DFT results

formula & space group & system & method & remark & lattice thermal conductivity at 300 K (1e21 defects/cm³) [W/(m K)] \\
\hline
4H-silicon carbide & P6$_3$mc & Ge on the C site (Ge$_{C}$), 4H, C h-site, charge state 0, isotropic average & PBEsol (partly with r2SCAN force constants) + T-matrix and Boltzmann transport & the same calculation in r2SCAN missed its lab check; rough, as it's largely extrapolated to long waves & 66.9 \\